We ran PBEsol on RhIr8 in I4/mmm and found that its volume is 14.0 Å³ per atom.

When a (10-10) film of ZrAuIn (about 12 Å thick (on the ordered crystal's own axes)) is calculated with PBEsol, the work function is 4.04 eV.

When the (11-20) facet of SrCu2Sn in #194 (8.8 Å thin film) is calculated with rev-vdW-DF2, the surface energy is 0.86 J/m².

We ran LAK on a neutral interstitial boron atom (B_i) in LiBa3Ta2O9 in #164 (30-atom simulation cell, with respect to the elemental phases) (remark: doubtful: it includes the strain energy of another functional's geometry) and found that its defect formation energy is -3.91 eV.

When MgZn2SnSe4 in #121 is calculated with PET-OMAD-S (machine-learned potential), the energy of formation is -0.61 eV per atom.

We ran HSE06 on In2AlAs2Sb in #1 and found that its calculated widest gap near the Fermi level is 0.661 eV and its calculated gap between filled and empty levels is 0.661 eV.

When W3PN2 in P-62c is calculated with mBEEF, the energy of formation is 0.18 eV per atom.

We ran HSE03 on the (100) facet of Mg5In in #38 (4.8 Å thin film) (remark: doubtful) and found that its density of states within about 0.2 eV of the Fermi level is 0.594 states/eV per atom.

We ran r2SCAN on V2MoMn in #216 and found that its density of states within about 0.2 eV of the Fermi level is 0.560 states/eV per atom and its mean Fermi velocity is 4.819 10⁵ m/s.

When substitutional tin on the magnesium site (SnMg) in MgYAl4 in #164 (1 out of 6) is calculated with HSE06 (remark: doubtful: it includes the strain energy of another functional's geometry), the substitution energy is 0.46 eV.

When the (111) facet of L12 Co3Pd (8.3 Å thin film) is calculated with r2SCAN, the net moment is 1.51 μB per atom.

We ran PBEsol on CrCuAl in #129 and found that its bulk modulus is 173 GPa.